Calculated properties

Formula; Case; Method; Remark; Result
amorphous HfO2 with 6.7 OH per nm²; "reaction MoO2Cl2 → MoO2Cl* + Cl* at a full inhibitor layer of trimethoxy(propyl)silane (bound by Si(nPr)(OMe)3 + H* → SiC5H13O2* + CH4O; 2.5 per nm²), 1.19 nm² cell, gas at 10 Pa"; transition-state theory on r2SCAN+rVV10; "not checked against measurements; from a constrained structure, not a true saddle; one patch of a glass that a learned potential made; the top may be a constrained point on the way into the layer; with estimated vibrations"; "Arrhenius activation energy referenced to the adsorbed state at 400 °C 0.20 eV; log10 A (s⁻¹), reaction from the adsorbed state, 400 °C 12.2; decadic logarithm of the rate coefficient in s⁻¹ for reaction out of the adsorbed state at 400 °C 10.7; log10 of the site-normalized forward reaction rate in s⁻¹ at 400 °C, treating the reaction as irreversible 0.3"
clean (111) surface of copper; "reaction RuCp2 → C10H9Ru* + H* (by C-H scission; RuCp2 = bis(cyclopentadienyl)ruthenium) at a full inhibitor layer of 3-hexyne (bound by hexyne → C6H9* + ½ H2; 2.7 per nm²), A = 1.48 nm², P = 10 Pa"; transition-state theory on rev-vdW-DF2//r2SCAN+rVV10; "not checked against measurements; an unconfirmed saddle; the inhibitors move aside, over an unknown barrier; with estimated vibrations"; "Arrhenius activation energy referenced to the adsorbed state at 250 °C 1.94 eV; decadic logarithm of the rate coefficient in s⁻¹ for reaction out of the adsorbed state at 250 °C -6.0; log10(k_−1/s⁻¹) for the reverse step at 250 °C 5.1; log10 of the fraction of impinging molecules that react at 250 °C -18.5"
bare Ru(0001); "reaction Hf(NMe2)4 → C8H23HfN4* + H* (by C-H scission; Hf(NMe2)4 = tetrakis(dimethylamido)hafnium) at a full inhibitor layer of benzenethiol (bound by PhSH → C6H5* + S* + ½ H2; 1.9 per nm²), less one molecule per cell,, 1.57 nm² cell, gas at 10 Pa"; transition-state theory on optB88-vdW//r2SCAN+rVV10; "not checked against measurements; with estimated vibrations"; "Arrhenius activation energy referenced to the adsorbed state at 250 °C 0.60 eV; decadic logarithm of the rate coefficient in s⁻¹ for reaction out of the adsorbed state at 250 °C 7.3; log10(k_−1/s⁻¹) for the reverse step at 250 °C 4.9; log10 of the fraction of impinging molecules that react at 250 °C -1.0"
clean (110) surface of tungsten; "reaction [C4H10O3P]H* + Hf(NMe2)4 → [C4H10O3P]Hf(NMe2)3* + HNMe2 (Hf(NMe2)4 = tetrakis(dimethylamido)hafnium) at a full inhibitor layer of butylphosphonic acid (bound by BuPO3H2 → PC4H10O3* + ½ H2; 5.4 per nm²), A = 1.48 nm², P = 10 Pa"; transition-state theory on optB88-vdW//r2SCAN+rVV10; "not checked against measurements; from a constrained structure, not a true saddle; with estimated vibrations"; "Arrhenius activation energy referenced to the adsorbed state at 250 °C 5.06 eV; decadic logarithm of the rate coefficient in s⁻¹ for reaction out of the adsorbed state at 250 °C -40.2; log10 of the fraction of impinging molecules that react at 250 °C -51.1"